* gaseous SbMe2(NCO)⁻, doublet, anion of: (isocyanato)dimethylantimony: ωB97X-D3(BJ) Hirshfeld charge of the antimony atom 0.09 e, Hirshfeld charge on each CH3 ligand -0.17 e, Hirshfeld charge on the isocyanato ligand -0.75 e, Hirshfeld Nα − Nβ for the Sb atom 0.78, Hirshfeld spin population of each methyl group bound to the central atom 0.05, Hirshfeld spin population on the isocyanato ligand 0.12
* gaseous Sb(NMe2)2⁺, singlet, cation of: bis(dimethylamido)antimony: ωB97X-D3(BJ) Hirshfeld charge of the antimony atom 0.70 e, Hirshfeld group charge per coordinated dimethylamide 0.15 e
* gaseous SbF2Br⁺, doublet, cation of: bromodifluoroantimony: ωB97X-D3(BJ) Hirshfeld charge of the antimony atom 0.94 e, Hirshfeld partial charge on each fluorine atom -0.18 e, Hirshfeld charge of the bromine atom 0.42 e, Hirshfeld Nα − Nβ for the Sb atom 0.01, Hirshfeld spin population per F atom 0.01, Hirshfeld Nα − Nβ for the Br atom 0.98
* gaseous SbF2Br⁻, doublet, anion of: bromodifluoroantimony: ωB97X-D3(BJ) Hirshfeld charge of the antimony atom 0.23 e, minimum Hirshfeld charge on a single F atom -0.39 e, max. Hirshfeld charge on one F atom -0.30 e, Hirshfeld charge of the bromine atom -0.54 e, Hirshfeld Nα − Nβ for the Sb atom 0.85, Hirshfeld spin population per F atom 0.05
* gaseous Sb(NH2)3, name: triamidoantimony: ωB97X-D3(BJ) Hirshfeld charge of the antimony atom 0.44 e, charge on each amido ligand (Hirshfeld) -0.15 e